Simulation summary

| Formula | Space group | System | Theory | Result |
|---|---|---|---|---|
| hcp copper(0001) surface | - | 19.1 Å thick film | GGA-PBE | mean NN distance 2.565 Å; slab thickness between the outermost nuclei 16.91 Å; shortest interatomic contact 2.565 Å |
| C40 tungsten disilicide(0001) surface | - | 6.6 Å thick film | GGA-PBE | mean NN distance 2.533 Å; slab thickness between the outermost nuclei 4.574 Å; shortest interatomic contact 2.451 Å |
| WPbS$_{4}$(001) surface | I4$_{1}$/a, no. 88 | 15.5 Å thick film | GGA-PBEsol | mean NN distance 2.310 Å; slab thickness between the outermost nuclei 14.14 Å; shortest interatomic contact 2.183 Å |
| MnP-type SnPd(001) surface | - | 6.3 Å thick film | GGA-PBEsol | mean NN distance 2.648 Å; slab thickness between the outermost nuclei 4.917 Å; shortest interatomic contact 2.626 Å |
| CuCo | - | (11$\bar{2}$0)-cut slab, ~7 Å thick, outermost Co replaced by Ni | GGA-PBEsol | mean NN distance 2.374 Å; thickness t measured between outermost atomic centres 6.098 Å; substituent–host NN distance in the slab 2.322 Å |
| ZrHfO4 | Pmmn | (010) surface, 3.5 Å film | r2SCAN meta-GGA | mean NN distance 1.984 Å; slab thickness between the outermost nuclei 1.896 Å; shortest interatomic contact 1.972 Å |
| GeSiO4 | Cmmm | (100) surface, 15.3 Å film | GGA-PBE | mean NN distance 1.796 Å; slab thickness between the outermost nuclei 14.86 Å; shortest interatomic contact 1.701 Å |
| ordered Sc$_{0.5}$Al$_{0.5}$N(100) surface | C2/m, no. 12 | 13.1 Å thick film | GGA-PBE | mean NN distance 2.090 Å; slab thickness between the outermost nuclei 11.01 Å; shortest interatomic contact 2.015 Å |
| NiCoSi$_{2}$(010) surface | Pmn2$_{1}$, no. 31 | 15.5 Å thick film | GGA-PBEsol | mean NN distance 2.254 Å; slab thickness between the outermost nuclei 14.62 Å; shortest interatomic contact 2.243 Å |
| L10 FeNi(110) surface | P4/mmm, no. 123 | 5.2 Å thick film | GGA-PBEsol | mean NN distance 2.437 Å; slab thickness between the outermost nuclei 3.457 Å; shortest interatomic contact 2.424 Å |
| Sc2Pt3Si2 | Pbam | (010) surface, 13.1 Å film | GGA-PBE | mean NN distance 2.549 Å; slab thickness between the outermost nuclei 11.56 Å; shortest interatomic contact 2.389 Å |
| Si2N2O | Cmc21 | (010) surface, 11.1 Å film | GGA-PBE | mean NN distance 1.669 Å; slab thickness between the outermost nuclei 9.798 Å; shortest interatomic contact 1.619 Å |
| SnZnS$_{2}$ | R3m, no. 160 | nanosheet, 1 ML | rev-vdW-DF2 | mean NN distance 2.439 Å; thickness t measured between outermost atomic centres 4.789 Å; unit cell dimension a 3.841 Å |
| WTa | - | (010)-cut slab, t$_{film}$ ≈ 12 Å, surface ∥ parent {110}_cubic, outermost Ta → Mo | GGA-PBE | mean NN distance 2.723 Å; thickness t measured between outermost atomic centres 9.057 Å; substituent–host NN distance in the slab 2.714 Å |
| Cs2SnI6 | Fm-3m | (111) surface, 20.0 Å film | GGA-PBEsol | mean NN distance 3.122 Å; slab thickness between the outermost nuclei 16.67 Å; shortest interatomic contact 2.858 Å |
| Al$_{2}$InP$_{3}$(100) surface | Imm2, no. 44 | 7.9 Å thick film | r2SCAN meta-GGA | mean NN distance 2.365 Å; slab thickness between the outermost nuclei 6.459 Å; shortest interatomic contact 2.313 Å |
| Ga$_{6}$WTi(010) surface | C2/m, no. 12 | 5.7 Å thick film | GGA-PBE | mean NN distance 2.674 Å; slab thickness between the outermost nuclei 4.175 Å; shortest interatomic contact 2.555 Å |
| Al$_{2}$NiRu(110) surface | P4/mmm, no. 123 | 4.2 Å thick film | GGA-PBEsol | mean NN distance 2.471 Å; slab thickness between the outermost nuclei 2.148 Å; shortest interatomic contact 2.448 Å |
| GeBi$_{2}$S$_{2}$Te$_{2}$ | R3m, no. 160 | nanosheet, 2L | rev-vdW-DF2 | mean NN distance 2.878 Å; thickness t measured between outermost atomic centres 23.97 Å; average interlayer distance d 13.34 Å |
| omega-phase hafnium(0001) surface | - | 13.1 Å thick film | DFT-LDA | mean NN distance 2.838 Å; slab thickness between the outermost nuclei 11.76 Å; shortest interatomic contact 2.806 Å |
| In$_{2}$ScN$_{3}$(100) surface | Cmc2$_{1}$, no. 36 | 5.3 Å thick film | r2SCAN meta-GGA | mean NN distance 2.077 Å; slab thickness between the outermost nuclei 3.459 Å; shortest interatomic contact 2.067 Å |
| CrPdSb$_{2}$(10$\bar{1}$0) surface | P$\bar{3}$m1, no. 164 | 14.1 Å thick film | GGA-PBEsol | mean NN distance 2.697 Å; slab thickness between the outermost nuclei 12.79 Å; shortest interatomic contact 2.657 Å |
| AgInTe2 | R3m | (11-20) surface, 4.7 Å film | GGA-PBE | mean NN distance 2.742 Å; slab thickness between the outermost nuclei 3.251 Å; shortest interatomic contact 2.721 Å |
| Mo$_{2}$NbCN$_{2}$(11$\bar{2}$0) surface | P3m1, no. 156 | 7.3 Å thick film | GGA-PBE | mean NN distance 2.099 Å; slab thickness between the outermost nuclei 5.826 Å; shortest interatomic contact 2.007 Å |
| B2 FeAl(110) surface | - | 4.0 Å thick film | GGA-PBEsol | mean NN distance 2.536 Å; slab thickness between the outermost nuclei 2.775 Å; shortest interatomic contact 2.518 Å |
| ZrTiSi4 | F222 | (110) surface, 6.4 Å film | GGA-PBEsol | mean NN distance 2.503 Å; slab thickness between the outermost nuclei 5.627 Å; shortest interatomic contact 2.434 Å |
| MoNi | P4/mmm | (110) surface, 11.1 Å film | GGA-PBEsol | mean NN distance 2.525 Å; slab thickness between the outermost nuclei 9.136 Å; shortest interatomic contact 2.470 Å |
| FeMgB$_{4}$(11$\bar{2}$0) surface | P6/mmm, no. 191 | 4.5 Å thick film | GGA-PBE | mean NN distance 1.909 Å; slab thickness between the outermost nuclei 3.140 Å; shortest interatomic contact 1.704 Å |
| Co$_{2}$HfSi(110) surface | P4/mmm, no. 123 | 5.9 Å thick film | GGA-PBEsol | mean NN distance 2.431 Å; slab thickness between the outermost nuclei 4.501 Å; shortest interatomic contact 2.267 Å |
| InTe | I4/mcm | (101) surface, 10.8 Å film | GGA-PBEsol | mean NN distance 2.884 Å; slab thickness between the outermost nuclei 9.001 Å; shortest interatomic contact 2.675 Å |
| Co2GeSi | P21 | (100) surface, 8.9 Å film | GGA-PBEsol | mean NN distance 2.316 Å; slab thickness between the outermost nuclei 7.678 Å; shortest interatomic contact 2.266 Å |
| scheelite-type lead(II) tungstate(001) surface | - | 6.0 Å thick film | GGA-PBEsol | mean NN distance 1.929 Å; slab thickness between the outermost nuclei 4.307 Å; shortest interatomic contact 1.770 Å |